With r2SCAN+U shifted to the HSE06 gap, we obtain for Cs3LiFeO4 (Cc) an index of refraction for b-polarized light (589 nm) of 1.87, a refractive index (589 nm, 14° from c) of 1.93 and a principal refractive index at 589 nm (31° from a) of 2.03.
With r2SCAN shifted to the HSE06 gap, we obtain for Na5EuNbP4 (Cc) a principal refractive index at 589 nm (18° from a) of 2.67, an index of refraction for b-polarized light (589 nm) of 2.69 and a refractive index (589 nm, 17° from c) of 3.00.
Calculations on NpCl2F2 (P-1) with r2SCAN+rVV10 shifted to the HSE06 gap yield a principal refractive index at 589 nm (52° from b) of 1.70, a refractive index (589 nm, 46° from c) of 1.71 and a refractive index (589 nm, 47° from c) of 2.01.
With r2SCAN shifted to the HSE06 gap, we obtain for LiSrLaO3 (Pnma) a na(589 nm) of 1.96, an index of refraction for b-polarized light (589 nm) of 1.99 and a refractive index for 589 nm light polarised parallel to the c-axis of 1.98.
Calculations on Cs4SnS4 (P42/nmc) with r2SCAN+rVV10 shifted to the HSE06 gap yield a RI at 589 nm (polarization ⊥ c) of 1.99 and a refractive index for 589 nm light polarised parallel to the c-axis of 1.98.
Calculations on LiTaTe3O12 (P1) with r2SCAN shifted to the HSE06 gap yield a principal refractive index at 589 nm (32° from a) of 2.08, a refractive index (589 nm, 43° from c) of 2.09 and a principal refractive index at 589 nm (41° from b) of 2.11.
With r2SCAN shifted to the HSE06 gap, we obtain for Be3AlH9 (Cc) a principal refractive index at 589 nm (63° from a) of 1.77, an index of refraction for b-polarized light (589 nm) of 1.79 and a refractive index (589 nm, 26° from c) of 1.79.
Calculations on AgGaAl4S8 (P-42m) with r2SCAN shifted to the HSE06 gap yield a RI at 589 nm (polarization ⊥ c) of 2.26 and a refractive index for 589 nm light polarised parallel to the c-axis of 2.31.
With r2SCAN+U shifted to the HSE06 gap, we obtain for Na2Ce2TiSiO6(CO3)2 (P-1) a refractive index n for 589 nm light polarised nearly perpendicular to (010) of 1.77, a refractive index at 589 nm nearly normal to the ab plane of 1.80 and a principal refractive index at 589 nm (6° from a) of 1.85.
Calculations on TlHg3As2Cl3 (Pbcm) with r2SCAN+rVV10 shifted to the HSE06 gap yield a na(589 nm) of 2.95, an index of refraction for b-polarized light (589 nm) of 2.97 and a refractive index for 589 nm light polarised parallel to the c-axis of 3.05.
Calculations on BiN2F5 (Immm) with r2SCAN+rVV10 shifted to the HSE06 gap yield a na(589 nm) of 1.45, an index of refraction for b-polarized light (589 nm) of 1.61 and a refractive index for 589 nm light polarised parallel to the c-axis of 1.55.
With r2SCAN+U shifted to the HSE06 gap, we obtain for MgTiV(PO4)3 (Cc) a refractive index (589 nm, 52° from c) of 1.81, an index of refraction for b-polarized light (589 nm) of 1.82 and a principal refractive index at 589 nm (17° from a) of 1.90.
Calculations on CsTbMgTe3 (Cmcm) with r2SCAN+rVV10 shifted to the HSE06 gap yield a na(589 nm) of 2.78, an index of refraction for b-polarized light (589 nm) of 2.51 and a refractive index for 589 nm light polarised parallel to the c-axis of 2.69.
With r2SCAN shifted to the HSE06 gap with spin–orbit coupling, we obtain for Tl2BiP2S7 (C2/c) a refractive index (589 nm, 49° from c) of 2.85, an index of refraction for b-polarized light (589 nm) of 3.03 and a principal refractive index at 589 nm (18° from a) of 3.18.
With r2SCAN+rVV10 shifted to the HSE06 gap, we obtain for MnH2C6O4S (C2/c) a refractive index (589 nm, 54° from c) of 1.60, a principal refractive index at 589 nm (34° from a) of 1.91 and an index of refraction for b-polarized light (589 nm) of 2.05.
With r2SCAN+rVV10 shifted to the HSE06 gap, we obtain for NbPOCl8 (Pnma) a na(589 nm) of 2.00, an index of refraction for b-polarized light (589 nm) of 2.06 and a refractive index for 589 nm light polarised parallel to the c-axis of 1.91.
Calculations on NaScS2 (R-3m) with r2SCAN shifted to the HSE06 gap yield a RI at 589 nm (polarization ⊥ c) of 2.51 and a refractive index for 589 nm light polarised parallel to the c-axis of 2.30.
With r2SCAN+U shifted to the HSE06 gap, we obtain for Tl3FeF6 (P21/c) a na(589 nm) of 1.86, a RI (λ = 589 nm, ⊥ ab plane) of 1.90 and an index of refraction for b-polarized light (589 nm) of 1.93.
Calculations on TlPrP2Se6 (P21/c) with r2SCAN+rVV10 shifted to the HSE06 gap yield an index of refraction for b-polarized light (589 nm) of 2.95, a principal refractive index at 589 nm (5° from a) of 2.97 and a refractive index at 589 nm nearly normal to the ab plane of 3.14.
With r2SCAN shifted to the HSE06 gap, we obtain for NaNpO4 (Cmmm) a na(589 nm) of 2.14, an index of refraction for b-polarized light (589 nm) of 1.94 and a refractive index for 589 nm light polarised parallel to the c-axis of 2.74.
Calculations on GaRhSe3 (P21/m) with r2SCAN+rVV10 shifted to the HSE06 gap yield a refractive index (589 nm, 41° from c) of 3.74, an index of refraction for b-polarized light (589 nm) of 4.21 and a principal refractive index at 589 nm (49° from a) of 4.56.
Calculations on Ba2ZnSe2F2 (P-4m2) with r2SCAN shifted to the HSE06 gap yield a RI at 589 nm (polarization ⊥ c) of 2.29 and a refractive index for 589 nm light polarised parallel to the c-axis of 2.17.
With r2SCAN+rVV10 shifted to the HSE06 gap, we obtain for C5H13ClN2O2 (P21) an index of refraction for b-polarized light (589 nm) of 1.59, a refractive index (589 nm, 19° from c) of 1.62 and a principal refractive index at 589 nm (26° from a) of 1.66.
Calculations on K2LiGaBi2 (Ibam) with r2SCAN+rVV10 shifted to the HSE06 gap yield a na(589 nm) of 3.69, an index of refraction for b-polarized light (589 nm) of 3.56 and a refractive index for 589 nm light polarised parallel to the c-axis of 4.46.